First-principles data

Within harmonic transition-state theory on r2SCAN+rVV10//rev-vdW-DF2, the reaction CH3C(CH2)C(CH3)CH2O* → dmbd* + O* on Ru(10-15) (dmbd: 2,3-dimethylbutadiene) (remark: the same calculation in rev-vdW-DF2 missed its lab check on barriers) is found to have a log10 of the forward rate constant in s⁻¹ (200 °C) of 5.0, a log10 of the forward rate constant in s⁻¹ (300 °C) of 6.4, a log10 of the forward rate constant in s⁻¹ (400 °C) of 7.4 and a log10 of the backward rate constant in s⁻¹ (300 °C, per site at unit coverages) of -6.7.
Within harmonic transition-state theory on RPBE//rev-vdW-DF2, the Mo(321) surface reaction step N(CH3)2(s) + HCOOH(s) → HN(CH3)2(s) + HCOO(s), with (s) denoting an adsorbed surface species is found to have a log10 of the forward rate constant in s⁻¹ (200 °C, per site at unit coverages) of -4.4, a log10 of the forward rate constant in s⁻¹ (300 °C, per site at unit coverages) of -1.5, a log10 of the forward rate constant in s⁻¹ (400 °C, per site at unit coverages) of 0.5 and a log10 of the backward rate constant in s⁻¹ (300 °C, per site at unit coverages) of -5.1.